Calculated properties

According to transition-state theory on rev-vdW-DF2//r²SCAN+rVV10, bis(cyclopentadienyl)ruthenium adsorbed on a full inhibitor layer of acetylacetone (enol) (bound by Hacac → C5H7O2* + ½ H2; 2.5 per nm²), less one molecule per cell, on clean Ru(0001) (slab cell with a surface area of 1.57 nm²) (remark: not checked against measurements; with estimated vibrations) has a kB T² d ln k_des/dT for molecular desorption at 250 °C of 0.55 eV, a 150 °C rate constant for desorption as the intact molecule, as log10(k/s⁻¹) of 9.7, a 250 °C rate constant for desorption as the intact molecule, as log10(k/s⁻¹) of 11.0 and a 350 °C rate constant for desorption as the intact molecule, as log10(k/s⁻¹) of 11.8. According to PBEsol, polar orthorhombic (Pca21) ZrO2 with La on 6.25% of the cation sites and compensating vacancies on 1.56% of the O sites, with the dopants filling adjacent cation planes in turn, normal to the polar phase's b axis (stress-free, Zr30La2O63 cell, single domain, axis 1 the long one and 3 along the polarization as counted from fluorite) (remark: not checked against measurements) has an elastic modulus C44 of 77 GPa, an elastic modulus C55 of 71 GPa and an elastic modulus C66 of 102 GPa. According to r²SCAN + T-matrix and Boltzmann transport, S_Si in Si (q = +2, n_def = 1 × 10²⁰ cm⁻³, no scattering by free carriers) (remark: this method missed its lab check on dopants that give free carriers) has an average defect scattering rate of 1 THz phonons from mass contrast alone of 0.00053 ns⁻¹, an average defect scattering rate of 1.5 THz phonons from mass contrast alone of 0.0029 ns⁻¹, an average defect scattering rate of 2 THz phonons from mass contrast alone of 0.010 ns⁻¹, an average defect scattering rate of 3 THz phonons from mass contrast alone of 0.088 ns⁻¹, an average defect scattering rate of 4 THz phonons from mass contrast alone of 0.63 ns⁻¹ and an average defect scattering rate of 6 THz phonons from mass contrast alone of 1.0 ns⁻¹. According to ωB97M-V/SMD//B3LYP-D4 with no outer waters and a literature proton hydration energy, the aqueous equilibrium C2H8O7P2 ⇌ C2H7O7P2⁻ + H⁺ (ligand, in any protonation state: 1-hydroxyethane-1,1-diphosphonate) (remark: this method missed its lab check; the method's mean absolute error on like measurements is 3.0 log units) has an acid dissociation exponent at 25 °C of -3.7 and a standard Gibbs energy of reaction (ΔrG°) at 25 °C of -21.0 kJ/mol. According to optB88-vdW//rev-vdW-DF2, the reaction Rh(EtCp)(chd)* + O* → Rh(cyclo[CH2CHCHCHCHCH])(EtCp)* + OH* on Rh(211) (chd: 1,3-cyclohexadiene) (remark: the same calculation in rev-vdW-DF2 missed its lab check; the barrier may be too low, as DFT didn't follow the whole path; a much lower path may exist) has an energy barrier measured from the isolated adsorbed reactants of 1.64 eV. According to optB88-vdW//rev-vdW-DF2, RuZn₃ intermetallic [I4/mmm] (remark: not checked against measurements) has a ΔHf(298 K), harmonic approximation of -0.131 eV/atom. According to r²SCAN+rVV10 on rescaled rev-vdW-DF2 geometries, subsurface interstitial N under the Mo(110) surface (1.8 N atoms/nm², most stable site 2.15 to 4.3 Å deep) (remark: the same calculation in rev-vdW-DF2 missed its lab check on pure metals) has an energy of absorption per N atom from NH₃ gas with release of 3/2 H₂ gas (negative if exothermic) of 1.28 eV and an energy relative to adsorbed N of 2.25 eV. At the a collision-limit estimate on ωB97M-V//PBE0-D3(BJ) level, the gas-phase reaction ZrCl3(OEt) → ZrCl2(OEt) + Cl (remark: not checked against measurements) shows a log10 k∞ (s⁻¹), upper bound, 200 °C of -35.9, a log10 k∞ (s⁻¹), upper bound, 300 °C of -26.6 and a log10 k∞ (s⁻¹), upper bound, 400 °C of -20.0. According to rev-vdW-DF2, adsorbed O₃ on Pt(111) has a d_min(O–Pt), adsorbate O to surface Pt of 2.02 angstrom and a largest O-O bond length inside the adsorbate of 1.41 angstrom. At the B2GP-PLYP-D3(BJ)//ωB97X-D3(BJ) level, the Si(NH₂) + F channel of gas-phase SiF(NH₂) dissociation (remark: not checked against measurements) shows a bond dissociation energy (BDE) at 0 K of 6.27 eV. According to CCSD(T)//ωB97X-D3(BJ), the gas-phase dissociative electron attachment e⁻ + HfCl2(NMe2) → HfCl(NMe2)⁻ + Cl (remark: not checked against measurements) has a minimum energy thermochemically required for the reaction at 0 K of 4.53 eV. At the r²SCAN+rVV10 on r²SCAN geometries level, an extra Co atom in hydrogenated amorphous silicon carbide (SiC:H) with 42% H (q = +1 e, Fermi level in mid-gap, arithmetic mean over the global-minimum sites of the cells) (remark: not checked against measurements; the glass is a bond-switching model) shows a formation energy in the Co-rich limit (bulk Co reference) of 2.23 eV and an E_sol (ref. free Co atom) of -2.66 eV. According to DD-RSH-CAM, Co on Pb's site in tetragonal PbTiO3 [P4mm] has a r_min(Co–O), charge state q = +1 of 1.82 angstrom, a Co dopant offset from the lattice site at q = +1 of 1.26 angstrom, a r_min(Co–O), charge state q = 0 of 2.02 angstrom, a Co dopant offset from the lattice site at q = 0 of 0.85 angstrom, a r_min(Co–O), charge state q = -1 of 2.01 angstrom and a Co dopant offset from the lattice site at q = -1 of 0.87 angstrom. At the rev-vdW-DF2 level, V in place of S in free-standing 2H-WS₂ (monolayer) (remark: a lower bound, as the guest's own compounds aren't counted; not checked against measurements) shows an E_form of the neutral defect, W-rich, V reference: bcc bulk of 3.17 eV and an E_form of the neutral defect, S-rich, V reference: bcc bulk of 4.42 eV. According to r²SCAN with spin–orbit coupling + Boltzmann transport, CaAg intermetallic [Cmcm] (remark: the same calculation in r2SCAN missed its lab check) has an electron mean free path λ along a at 295 K, from the ρλ product and the phonon-limited resistivity of 11.5 nm, an EMFP at 295 K, ∥ b (ρλ product / phonon-limited resistivity) of 11.3 nm, a phonon-limited electron mean free path at 295 K along the c axis, calculated as ρλ divided by the phonon-limited resistivity of 13.3 nm, a current-weighted average electronic mean free path in the a direction at 295 K of 13.5 nm, a current-weighted electron mean free path along the b axis at 295 K of 13.5 nm and a current-weighted electron mean free path along the c axis at 295 K of 14.6 nm. At the HSE06 on r²SCAN geometries level, an O atom (bonded to 1 In and 3 Zn at 1.95 to 2.13 Å) in amorphous indium gallium zinc oxide with an atomic ratio of In:Ga:Zn = 1:1:4 (defect-free, melt-quenched sample 1) (remark: such values missed their lab check; a learned potential made the glass) shows a ¹⁷O QCC (C_Q) of -3.34 MHz. At the ωB97X-D3(BJ) level, gaseous V(OiPr)2⁻ (triplet, anion of: diisopropoxovanadium) shows a zero-point energy correction of 5.318 eV. At the PBEsol level, Al_Ga in GaN (gallium nitride) (neutral charge state) shows an on-site IFC of Al (softest axis) of 19.4 eV/Å², an Al self-force constant in the principal direction of intermediate stiffness of 20.7 eV/Å² and a maximum principal value of the onsite force-constant tensor Φii of the aluminum atom of 20.7 eV/Å². At the rev-vdW-DF2 level, the formation of SiI* and iPr-amd* from SiIN(C(CH₃)(NCH(CH₃)₂))(CH(CH₃)₂)* on the NiSi(111) surface terminated by Ni and Si atoms (iPr-amd: N,N'-diisopropylacetamidinate) (remark: not checked against measurements; the surface itself rearranges) shows an energy change of the surface reaction, each species adsorbed on its own of -0.85 eV. At the r²SCAN+rVV10 level, WSe₂ (4 layers, stacked AbA BcB CaC AbA) (bottom-up stacking notation, uppercase anions) (remark: not checked against measurements) shows an interlayer binding energy per van der Waals gap of 21.82 meV/Å². According to r²SCAN, a nearest-neighbor V_Al–Be_Al pair in AlN (aluminum nitride) (M_tot = 0 μ_B at q = -2, M_tot = 1 μ_B at q = -3) (remark: the spin is unsure; may be a broken-symmetry spin state; the pair isn't bound at some charges; the carrier moves to other atoms on the way, and a lower barrier may exist; such barriers missed their lab check, and real ones can be far lower) has a Marcus hole-capture barrier, q = -3 of 1.35 eV. At the r²SCAN+rVV10 level, polar orthorhombic (Pca21) Hf₀.₅Zr₀.₅O₂ with Ce on 25% of the cation sites (zero pressure, single Hf₁₂Zr₁₂Ce₈O₆₄ SQS realization, uniform (no nucleation or domain walls) switching through the tetragonal phase) shows a transition-state cell volume normalized per cation site of 35.34 Å3 and a calculated Eg (at the transition state) of 2.3 eV. At the ωB97M-V/SMD//B3LYP-D4 with 12 explicit outer waters and a learned potential's vibrations level, the aqueous conversion of [Hf(C3H2O4)2(H2O)3] (capped trigonal prismatic, singlet, ligand bound by 4 carboxyl O) to [Hf(C3H2O4)(C3H3O4)(OH)(H2O)3] (pentagonal bipyramidal, singlet, ligand bound by 3 carboxyl O, protonated at carboxyl O) (balanced by liquid water; ligand, in any protonation state: malonate) (remark: not checked against measurements; unsure by about 10 kJ/mol) shows a standard-state Gibbs free energy change (25 °C) of 32.0 kJ/mol. According to r²SCAN, a free-standing 0.43 nm diameter [2-1-10] nanowire of TaN [P-6m2] (4 atoms per repeat, as Ta2N2) (remark: magnetic here, unlike the bulk, perhaps spuriously) has a mean bond-length relaxation (d_relaxed − d_ideal)/d_ideal from the ideal cut of -7.9 % and a greatest width of the nanowire between atomic centres of 2.6 angstrom.